Computed values

G0W0 from r²SCAN (with r²SCAN's spin-orbit coupling added) run on hexagonal PbAl12O19 (space group P63/mmc, hexagonal) finished: calculated lowest direct energy gap at the G0W0 level including spin–orbit interaction = 6.27 eV, calculated E_g,dir − E_g (G0W0+SOC) = 0.09 eV
G0W0 from r²SCAN (with r²SCAN's spin-orbit coupling added) run on tetragonal YAgTe2 (space group P-421m, tetragonal) finished: calculated lowest direct energy gap at the G0W0 level including spin–orbit interaction = 1.70 eV, calculated E_g,dir − E_g (G0W0+SOC) = 0.03 eV
G0W0 from r²SCAN (with r²SCAN's spin-orbit coupling added) run on CsCdAs (space group P4/nmm) finished: calculated lowest direct energy gap at the G0W0 level including spin–orbit interaction = 0.97 eV, calculated E_g,dir − E_g (G0W0+SOC) = 0.09 eV
G0W0 from r²SCAN (with r²SCAN's spin-orbit coupling added) run on tetragonal Cd2SiTe4 (space group I-4, tetragonal) finished: calculated lowest direct energy gap at the G0W0 level including spin–orbit interaction = 1.85 eV, calculated E_g,dir − E_g (G0W0+SOC) = 0.00 eV
G0W0 from r²SCAN (with r²SCAN's spin-orbit coupling added) run on rhombohedral PbHf(BO3)2 (space group R-3, rhombohedral) finished: calculated lowest direct energy gap at the G0W0 level including spin–orbit interaction = 5.95 eV, calculated E_g,dir − E_g (G0W0+SOC) = 0.17 eV
G0W0 from r²SCAN (with r²SCAN's spin-orbit coupling added) run on monoclinic Li2(NH3)Te (space group C2/m, monoclinic) finished: calculated lowest direct energy gap at the G0W0 level including spin–orbit interaction = 3.93 eV, calculated E_g,dir − E_g (G0W0+SOC) = 0.00 eV
G0W0 from r²SCAN (with r²SCAN's spin-orbit coupling added) run on monoclinic Sb2Si2O7 (space group C2/m, monoclinic) finished: calculated lowest direct energy gap at the G0W0 level including spin–orbit interaction = 4.24 eV, calculated E_g,dir − E_g (G0W0+SOC) = 0.11 eV
G0W0 from r²SCAN (with r²SCAN's spin-orbit coupling added) run on cubic NaBiSe2 (space group Fd-3m, cubic) finished: calculated lowest direct energy gap at the G0W0 level including spin–orbit interaction = 1.85 eV, calculated E_g,dir − E_g (G0W0+SOC) = 0.23 eV
G0W0 from r²SCAN (with r²SCAN's spin-orbit coupling added) run on Li2Ca2Sn2Te5 (space group P-3m1) finished: calculated lowest direct energy gap at the G0W0 level including spin–orbit interaction = 1.16 eV, calculated E_g,dir − E_g (G0W0+SOC) = 0.00 eV
G0W0 from r²SCAN (with r²SCAN's spin-orbit coupling added) run on rhombohedral CdIn4As4S (space group R3m, rhombohedral) finished: calculated lowest direct energy gap at the G0W0 level including spin–orbit interaction = 0.28 eV, calculated E_g,dir − E_g (G0W0+SOC) = 0.00 eV
G0W0 from r²SCAN (with r²SCAN's spin-orbit coupling added) run on triclinic Zr3SbO8 (space group P1, triclinic) finished: calculated lowest direct energy gap at the G0W0 level including spin–orbit interaction = 3.89 eV, calculated E_g,dir − E_g (G0W0+SOC) = 0.32 eV
G0W0 from r²SCAN (with r²SCAN's spin-orbit coupling added) run on SnO(SeO4) (space group C2/c) finished: calculated lowest direct energy gap at the G0W0 level including spin–orbit interaction = 4.66 eV, calculated E_g,dir − E_g (G0W0+SOC) = 0.00 eV
G0W0 from r²SCAN (with r²SCAN's spin-orbit coupling added) run on monoclinic SiTeS (space group P21/c, monoclinic) finished: calculated lowest direct energy gap at the G0W0 level including spin–orbit interaction = 3.40 eV, calculated E_g,dir − E_g (G0W0+SOC) = 0.08 eV
G0W0 from r²SCAN (with r²SCAN's spin-orbit coupling added) run on monoclinic ordered Tl3CdBr1.5Cl3.5 (space group Pm, monoclinic) finished: calculated lowest direct energy gap at the G0W0 level including spin–orbit interaction = 3.82 eV, calculated E_g,dir − E_g (G0W0+SOC) = 0.08 eV
G0W0 from r²SCAN (with r²SCAN's spin-orbit coupling added) run on tetragonal HgBeTe2 (space group I-42d, tetragonal) finished: calculated lowest direct energy gap at the G0W0 level including spin–orbit interaction = 1.78 eV, calculated E_g,dir − E_g (G0W0+SOC) = 0.00 eV
G0W0 from r²SCAN (with r²SCAN's spin-orbit coupling added) run on monoclinic Ba2TiO4 finished: calculated lowest direct energy gap at the G0W0 level including spin–orbit interaction = 6.52 eV, calculated E_g,dir − E_g (G0W0+SOC) = 0.11 eV
G0W0 from r²SCAN (with r²SCAN's spin-orbit coupling added) run on Ag2BeSnS4 (space group I-4) finished: calculated lowest direct energy gap at the G0W0 level including spin–orbit interaction = 2.15 eV, calculated E_g,dir − E_g (G0W0+SOC) = 0.00 eV
G0W0 from r²SCAN (with r²SCAN's spin-orbit coupling added) run on PdHfS2 (space group P3m1) finished: calculated lowest direct energy gap at the G0W0 level including spin–orbit interaction = 1.12 eV, calculated E_g,dir − E_g (G0W0+SOC) = 0.00 eV
G0W0 from r²SCAN (with r²SCAN's spin-orbit coupling added) run on monoclinic SbSe2 (space group C2/m, monoclinic) finished: calculated lowest direct energy gap at the G0W0 level including spin–orbit interaction = 1.71 eV, calculated E_g,dir − E_g (G0W0+SOC) = 0.35 eV
G0W0 from r²SCAN (with r²SCAN's spin-orbit coupling added) run on monoclinic Zn4Be3H4Te5 (space group C2, monoclinic) finished: calculated lowest direct energy gap at the G0W0 level including spin–orbit interaction = 3.34 eV, calculated E_g,dir − E_g (G0W0+SOC) = 0.01 eV
G0W0 from r²SCAN (with r²SCAN's spin-orbit coupling added) run on Pb3Cd2S3F4 (space group C2) finished: calculated lowest direct energy gap at the G0W0 level including spin–orbit interaction = 3.45 eV, calculated E_g,dir − E_g (G0W0+SOC) = 0.10 eV
G0W0 from r²SCAN (with r²SCAN's spin-orbit coupling added) run on monoclinic Ag2Hg2SiSe2S3 (space group C2, monoclinic) finished: calculated lowest direct energy gap at the G0W0 level including spin–orbit interaction = 1.35 eV, calculated E_g,dir − E_g (G0W0+SOC) = 0.00 eV
G0W0 from r²SCAN (with r²SCAN's spin-orbit coupling added) run on AuAlTe2 (space group I-42d) finished: calculated lowest direct energy gap at the G0W0 level including spin–orbit interaction = 1.20 eV, calculated E_g,dir − E_g (G0W0+SOC) = 0.00 eV
G0W0 from r²SCAN (with r²SCAN's spin-orbit coupling added) run on orthorhombic CsWS3 (space group Immm, orthorhombic) finished: calculated lowest direct energy gap at the G0W0 level including spin–orbit interaction = 3.11 eV, calculated E_g,dir − E_g (G0W0+SOC) = 0.05 eV
G0W0 from r²SCAN (with r²SCAN's spin-orbit coupling added) run on trigonal SeS (space group P3221, trigonal) finished: calculated lowest direct energy gap at the G0W0 level including spin–orbit interaction = 3.19 eV, calculated E_g,dir − E_g (G0W0+SOC) = 0.22 eV
G0W0 from r²SCAN (with r²SCAN's spin-orbit coupling added) run on La3CdP3Te (space group R3m) finished: calculated lowest direct energy gap at the G0W0 level including spin–orbit interaction = 0.98 eV, calculated E_g,dir − E_g (G0W0+SOC) = 0.65 eV
G0W0 from r²SCAN (with r²SCAN's spin-orbit coupling added) run on Ge5O(AsO4)6 (space group P-31c) finished: calculated lowest direct energy gap at the G0W0 level including spin–orbit interaction = 5.91 eV, calculated E_g,dir − E_g (G0W0+SOC) = 0.00 eV
G0W0 from r²SCAN run on hexagonal Na3BO3 (space group P63/m, hexagonal) finished: calculated lowest direct energy gap at the G0W0 level including spin–orbit interaction = 6.07 eV, calculated E_g,dir − E_g (G0W0+SOC) = 0.00 eV
G0W0 from r²SCAN (with r²SCAN's spin-orbit coupling added) run on CsRhTe2 (space group R-3m) finished: calculated lowest direct energy gap at the G0W0 level including spin–orbit interaction = 1.24 eV, calculated E_g,dir − E_g (G0W0+SOC) = 0.10 eV
G0W0 from r²SCAN (with r²SCAN's spin-orbit coupling added) run on monoclinic ordered ScGa0.5Al0.5Te3 (space group Cm, monoclinic) finished: calculated lowest direct energy gap at the G0W0 level including spin–orbit interaction = 1.02 eV, calculated E_g,dir − E_g (G0W0+SOC) = 0.02 eV
G0W0 from r²SCAN (with r²SCAN's spin-orbit coupling added) run on double perovskite La2MgZrO6 finished: calculated lowest direct energy gap at the G0W0 level including spin–orbit interaction = 7.17 eV, calculated E_g,dir − E_g (G0W0+SOC) = 0.03 eV
G0W0 from r²SCAN (with r²SCAN's spin-orbit coupling added) run on CdInAsS (space group R3m) finished: calculated lowest direct energy gap at the G0W0 level including spin–orbit interaction = 0.91 eV, calculated E_g,dir − E_g (G0W0+SOC) = 0.00 eV